{"compound": "HfSiO₄", "space_group": "#141", "system": "Ce_Hf", "method": "DD-RSH-CAM", "remark": "this charge state isn't settled", "nearest-neighbor Ce-O distance (charge state -1) [Å]": 2.28, "Δr(Ce) from the lattice site, q = -1 [Å]": 0.01, "nearest-neighbor Ce-O distance (charge state -2) [Å]": 2.29, "Δr(Ce) from the lattice site, q = -2 [Å]": 0.00}
{"compound": "tetragonal BaTiO3", "space_group": "P4mm", "system": "Ce on Ba's site", "method": "r²SCAN", "remark": "the perfect host is probably unstable at 0 K", "nearest-neighbor Ce-O distance (charge state +2) [Å]": 2.26, "Δr(Ce) from the lattice site, q = +2 [Å]": 0.50, "nearest-neighbor Ce-O distance (charge state +1) [Å]": 2.51, "Δr(Ce) from the lattice site, q = +1 [Å]": 0.22}
{"compound": "ZrSiO₄", "space_group": "#141", "system": "Ce_Si", "method": "DD-RSH-CAM", "nearest-neighbor Ce-O distance (charge state +2) [Å]": 1.98, "Δr(Ce) from the lattice site, q = +2 [Å]": 0.58, "nearest-neighbor Ce-O distance (charge state +1) [Å]": 1.99, "Δr(Ce) from the lattice site, q = +1 [Å]": 0.52, "nearest-neighbor Ce-O distance (charge state 0) [Å]": 1.98, "Δr(Ce) from the lattice site, q = 0 [Å]": 0.54}